amorphous InGaZnO₄ with a low mass density of 5.53 g cm⁻³, O atom (neighbours Zn at 2.02 Å (which has 4 O), In at 2.15 Å (6 O), In at 2.24 Å (6 O), In at 2.31 Å (5 O); 3.21 Å from the defect) at an O vacancy (charge +1; the missing O was bonded to 2 In and 1 Zn; nearest metals In at 2.1 Å, In at 2.1 Å, Zn at 2.7 Å, Zn at 3.6 Å and Zn at 3.7 Å); r2SCAN (remark: not checked against measurements; a learned potential made the glass; it may ionize in a larger cell; this form is never the stable one in HSE06); Fermi contact coupling A_iso of ¹⁷O: -41.8 MHz; oxygen-17 principal hyperfine parameter A of smallest magnitude: -35.2 MHz; intermediate-magnitude ¹⁷O A-tensor principal component: -35.3 MHz; ¹⁷O hyperfine tensor eigenvalue of greatest magnitude: -54.8 MHz
alpha-quartz O₂Si, H-Ge pair (Hᵢ–Ge_Si), charge +1, C1 symmetry, atom: the defect's H, with 1 O as neighbours; r2SCAN; Einstein frequency along the stiffest axis (all other atoms fixed): 3133 cm^-1; Einstein wavenumber along the intermediate principal axis (all other atoms fixed): 1225 cm^-1; ν̃_E (softest axis, all other atoms fixed): 655 cm^-1